Si: silicon with 1 B and 2 O added, and 2 Si removed, in charge state −1, structure ff365e was studied in PBEsol, where its relative energy (starting structure = 0) equals -1.44 eV.